Simulation summary

InGa2Sb3 (indium gallium antimonide) (I-4m2), pressurized to 3 GPa by SCAN+rVV10 (remark: doubtful: the gap is so narrow that the bands may be crossed or inverted) => calculated E_g^dir 0.132 eV
Ga6PAs2Sb3 (P3m1), on the lattice of In6PAs2Sb3 by HISS+SOC (remark: doubtful: the gap is so narrow that the bands may be crossed or inverted) => calculated E_g^dir 0.024 eV
NaKPdC2 (sodium potassium palladium carbide) (P3m1) by HSE06 => calculated E_g^dir 2.016 eV
K3LiO2Rb2Te (Pmm2) by RS-DDH => calculated E_g^dir 3.185 eV
ordered Sc0.6In0.4N (I4/mmm) by HSE06 => calculated E_g^dir 1.658 eV
Fe2ILiO6 (R3) by MVS => calculated E_g^dir 1.692 eV
LiBa2CuAs2 (P-6m2) by MVS => calculated E_g^dir 1.082 eV
La2HfO5 (Cmcm) by r2SCAN => calculated E_g^dir 4.065 eV